DFT results

(21-3)-oriented Pt6Si5 surface (P21/m, no. 11) / r2SCAN / E_vac − EF 5.10 eV
Ti2NbSi (Cmcm), (010) surface / r2SCAN / E_vac − EF 3.90 eV
Zr2CuGe4 (Cmcm), (010) surface / r2SCAN / E_vac − EF 4.22 eV
(0001)-oriented CuFeO3 surface (R-3, no. 148) / r2SCAN / E_vac − EF 5.65 eV
Zr2Rh5Ga (Pbam), (041) surface / r2SCAN / E_vac − EF 4.52 eV
Hf2Zn (I4/mmm), (103) surface / r2SCAN / E_vac − EF 4.36 eV
Mo6ZnSi (Pm-3), (211) surface / r2SCAN / E_vac − EF 4.19 eV
(10-10)-oriented Fe3Al2Ge surface (P63/mmc, no. 194) / r2SCAN / E_vac − EF 4.61 eV